DFT results

- RbKNaTiOF5 [No. 44]: PBEsol (remark: doubtful: the cell and its end members may not have kept one structure) K2NaTiOF5–Rb2NaTiOF5 mixing energy (I4mm endmembers as reference) 1.284 meV per atom